First-principles data

Q: What does r²SCAN give for ZnF2 (Pa-3)?
A: The nearest neighbours (Zn–F) is 2.05 Å.

Task: estimate the r²SCAN result for TiMnCo2Ir2Ga2 (P-4m2).
Answer: absorption of a small sphere in water (400 to 700 nm) 7.6 μm²/μm³ and absorption of a small sphere in water (700 to 1350 nm) 3.2 μm²/μm³

Task: estimate the r²SCAN result for Zr5Ni4Al (P4/m).
Answer: reflectance (450 nm) 54 %, reflectance (550 nm) 54 %, reflectance (633 nm) 58 % and reflectance (650 nm) 58 %

Task: estimate the r²SCAN result for KMgAlF6 (Imma).
Answer: hole mass (along b) 3.2 m_e, hole mass (along c) 12 m_e and hole mass (along a) 27 m_e

Task: estimate the r²SCAN result for RbK2CrH6 (Fm-3m).
Answer: formation energy -0.3 eV per atom

Q: What does r2SCAN+rVV10 give for LaAs3S6 (P21/m)?
A: The electron effective mass is 0.53 electron masses.

Task: estimate the r2SCAN shifted to the HSE06 gap result for SiO2 (Pmma).
Answer: onset of direct absorption at 1 per μm 9.12 eV, calculated onset above band gap 1.92 eV, onset of direct absorption at 10 per μm 9.51 eV, direct absorption at 589 nm 0.00 per μm and efficiency of an ideal solar cell 0.5 μm thick by direct absorption 0.0 %

Task: estimate the r²SCAN result for Mg5Ni6Ga (Immm).
Answer: mean Bader basin volume (Mg) 5.3 Å³, mean Bader basin volume (Ni) 20.0 Å³ and mean Bader basin volume (Ga) 14.0 Å³

Q: What does r2SCAN+rVV10 give for La4TcCl5 (C2/m)?
A: The site moments (Tc) is -0.08 μB.

Q: What does HSE06 give for BaLaTi2O6 (P4/mmm)?
A: The sizes of the largest moments within atomic spheres (Ti) is 0.27 μB.

Q: What does HSE06 give for NiMnIO6 (C2/c)?
A: The calculated band gap is 1.2 eV.

Task: estimate the r²SCAN result for UCo4B (P6/mmm).
Answer: mean Bader charge (U) 1.39 e, mean Bader charge (Co) -0.24 e and mean Bader charge (B) -0.44 e

Task: estimate the r²SCAN result for Y2RhSi (Amm2).
Answer: states at the Fermi level per eV per atom of its element (Y 4d) 0.58, states at the Fermi level per eV per atom of its element (Rh 4d) 0.40 and states at the Fermi level per eV per atom of its element (Si 3p) 0.47

Task: estimate the r²SCAN result for Ru6Al5Si (Cmmm).
Answer: nearest neighbours (Ru–Si) 2.52 Å and nearest neighbours (Ru–Al) 2.54 Å

Task: estimate the r2SCAN+rVV10 result for La6As3P2O (C2/m).
Answer: electrons per atom (filled shells, La 5d) 1.9, band centre from the Fermi level (filled shells, La 5d) -2.75 eV, electrons per atom (filled shells, La 4f) 0.2, band centre from the Fermi level (filled shells, La 4f) -1.96 eV, electrons per atom (filled shells, As 4s) 1.5 and band centre from the Fermi level (filled shells, As 4s) -10.16 eV

Task: estimate the r2SCAN+rVV10 result for CsSbSiS4 (P21/m).
Answer: calculated least direct gap 2.17 eV and calculated band gap with spin-orbit coupling 2.02 eV

Q: What does r²SCAN give for ScIr2Ga (Fm-3m)?
A: The mean Bader charge (Sc) is 1.60 e, the mean Bader charge (Ir) is -1.14 e and the mean Bader charge (Ga) is 0.67 e.

Q: What does r²SCAN give for Th3Ni2B2C3 (I4/mmm)?
A: The plasma frequency is 3.93 eV, the rms Fermi velocity is 4.19 ×10⁵ m/s, the resistivity times mean free path is 15.1 ×10⁻¹⁶ Ω m², the lowest plasma frequency is 2.20 eV, the highest plasma frequency is 4.56 eV and the resistivity times mean free path along best axis is 11.6 ×10⁻¹⁶ Ω m².

Task: estimate the r²SCAN result for Hf2CrFe3 (R-3m).
Answer: states at the Fermi level per eV per atom of its element (Hf 5d) 0.62, states at the Fermi level per eV per atom of its element (Cr 3d) 1.13 and states at the Fermi level per eV per atom of its element (Fe 3d) 0.55

Task: estimate the r²SCAN result for Y3Ir4P4 (Immm).
Answer: mean Bader basin volume (Y) 14.0 Å³, mean Bader basin volume (Ir) 20.4 Å³ and mean Bader basin volume (P) 16.4 Å³

Q: What does r²SCAN give for ZnGaSn2 (R3m)?
A: The absorption of a small sphere in water (400 to 700 nm) is 8.6 μm²/μm³ and the absorption of a small sphere in water (700 to 1350 nm) is 2.0 μm²/μm³.

Task: estimate the r2SCAN+rVV10 result for CsKPbCl6 (P312).
Answer: electron density of states mass 1.9 m_e, effective density of conduction states at 300 K 6.3e+19 per cm³, distance to the next conduction band 4.47 eV, hole mass 29 m_e, hole density of states mass 24 m_e and effective density of valence states at 300 K 3e+21 per cm³

Task: estimate the r2SCAN+U result for NiFeV4O12 (C2).
Answer: electron effective mass 7.50 electron masses

Q: What does r²SCAN give for V4MnGa (P4/mmm)?
A: The electrons per atom (filled shells, V 3d) is 4.0, the band centre from the Fermi level (filled shells, V 3d) is -1.49 eV, the electrons per atom (filled shells, Mn 3d) is 5.7, the band centre from the Fermi level (filled shells, Mn 3d) is -2.43 eV, the electrons per atom (filled shells, Ga 4s) is 1.2 and the band centre from the Fermi level (filled shells, Ga 4s) is -7.09 eV.